Calculations on Ca2InSbN (P4/mmm) with r2SCAN meta-GGA yield an interband ε2 (0.5 eV) of 2.3, an interband ε2 (0.75 eV) of 3.9, an interband ε2 (1 eV) of 6.6, an interband ε2 (1.25 eV) of 11, an interband ε2 (1.5 eV) of 9.7 and an interband ε2 (2 eV) of 12.

With r2SCAN meta-GGA, we obtain for Pd7MnAs2Te2 (No. 139) an electrons per atom (filled shells, As 4p) of 3.4, a band centre from the Fermi level (filled shells, As 4p) of -3.82 eV, an electrons per atom (filled shells, Te 5s) of 1.8, a band centre from the Fermi level (filled shells, Te 5s) of -11.61 eV, an electrons per atom (filled shells, Te 5p) of 4.1 and a band centre from the Fermi level (filled shells, Te 5p) of -3.41 eV.

With HSE06 hybrid DFT, we obtain for radium iridium oxide (RaIr2O6) (No. 162) a calculated band gap of 1.44 eV.

With r2SCAN meta-GGA, we obtain for Gd3Si6N11 (P4bm) a formation energy of -1.51 eV/atom.

With r2SCAN meta-GGA, we obtain for lanthanum copper aluminum silicide (La2Cu4AlSi3) (No. 115) a bulk modulus of 108 GPa.

Calculations on sodium silver fluoride (Na2AgF6) (No. 14) with r2SCAN meta-GGA yield a magnetic moment of 0.00 μB/atom.

Calculations on Ba2CuP2O8 (No. 12) with r2SCAN+U yield a largest spin moment within a sphere of 0.72 μB.

With r2SCAN meta-GGA, we obtain for ytterbium platinum germanide (YbPtGe2) (No. 71) a volume of 19.3 Å³/atom.